DFT results

hexagonal AlAs4Ca3Na3 (space group No. 186)
functional: r2SCAN+rVV10
formation energy: -1.04 eV/atom

cubic BaF6Hf (space group No. 225)
functional: DFT (r2SCAN)
formation energy: -4.12 eV/atom

triclinic C9H14F6N3P (space group No. 2)
functional: r2SCAN+rVV10
formation energy: -0.72 eV/atom

Sr2NiRh3As4 (space group P-4m2)
functional: DFT (r2SCAN)
formation energy: -0.78 eV/atom

tetragonal Cu2S (space group No. 96)
functional: DFT (r2SCAN)
formation energy: -0.20 eV/atom
expt.: Cu2S (chalcocite, P21/c): formation enthalpy -79.5 kJ/mol (298.15 K)

tetragonal MgZn2Zr2 (space group No. 127)
functional: DFT (r2SCAN)
formation energy: -0.23 eV/atom

orthorhombic As6Ca5Ge2 (space group No. 55)
functional: DFT (r2SCAN)
formation energy: -1.00 eV/atom

Ti2FeRh (space group Fm-3m)
functional: DFT (r2SCAN)
formation energy: -0.53 eV/atom

KC2N2I (space group C2/m)
functional: r2SCAN+rVV10
formation energy: 0.06 eV/atom

monoclinic C7H2NBr2Cl (space group No. 11)
functional: r2SCAN+rVV10
formation energy: 0.13 eV/atom

orthorhombic NbPtRu (space group No. 63)
functional: DFT (r2SCAN)
formation energy: -0.46 eV/atom

monoclinic Cl6K2LaTl (space group No. 14)
functional: r2SCAN+rVV10
formation energy: -2.27 eV/atom